| Compound | Space group | Case | Theory | Result |
|---|---|---|---|---|
| L12 ScGa3 | Pm-3m | -2.25% (111) biaxial strain, out-of-plane dimension fixed | r²SCAN | resistivity times mean free path, ρλ (along c) 9.094 10⁻¹⁶ Ω m²; energy relative to the unstrained cell 11.16 meV/atom; mean in-plane stress, positive in tension -4.774 GPa |
| Hf2TiN3 | P-3m1 | - | PBEsol | resistivity times mean free path, ρλ (along c) 8.400 10⁻¹⁶ Ω m² |
| LaCo2B2 | I4/mmm | - | r²SCAN+rVV10 | resistivity times mean free path, ρλ (along c) 11.14 10⁻¹⁶ Ω m² |
| Pt2Al3 | P-3m1 | at p = 10 GPa | PBEsol | resistivity times mean free path, ρλ (along c) 26.79 10⁻¹⁶ Ω m² |
| rock-salt LaSb | - | -3% isotropic strain within the (001) plane | PBEsol | resistivity times mean free path, ρλ (along c) 82.99 10⁻¹⁶ Ω m²; energy relative to the unstrained cell 32.54 meV/atom; mean in-plane stress, positive in tension -5.613 GPa |
| delta-TiH2 | Fm-3m | +2% isotropic strain within the (001) plane | PBEsol | resistivity times mean free path, ρλ (along c) 13.69 10⁻¹⁶ Ω m²; energy relative to the unstrained cell -2.305 meV/atom; mean in-plane stress, positive in tension -0.854 GPa |
| Be | P63/mmc | uniaxially strained by +2.4% along [0001] | r²SCAN | resistivity times mean free path, ρλ (along c) 29.30 10⁻¹⁶ Ω m²; uniaxial stress, positive in tension 9.180 GPa |
| Mo2ZrCN2 | P3m1 | - | r²SCAN | resistivity times mean free path, ρλ (along c) 24.54 10⁻¹⁶ Ω m² |
| AuAg2In | P-6m2 | - | r²SCAN | resistivity times mean free path, ρλ (along c) 12.41 10⁻¹⁶ Ω m²; Poisson's ratio (Hill average) 0.390; longitudinal speed of sound in a polycrystal 3.192 km/s; transverse speed of sound in a polycrystal 1.355 km/s; elastic Debye temperature 171.3 K |
| HfTa2CN2 | P3m1 | in the HfZr2CN2 lattice | PBEsol | resistivity times mean free path, ρλ (along c) 7.843 10⁻¹⁶ Ω m² |
| Sc2PC2 | I4/mmm | in the Sc2BC2 lattice | PBEsol | resistivity times mean free path, ρλ (along c) 7.764 10⁻¹⁶ Ω m² |
| ZrNb2C3 | P-3m1 | - | PBEsol | resistivity times mean free path, ρλ (along c) 11.50 10⁻¹⁶ Ω m² |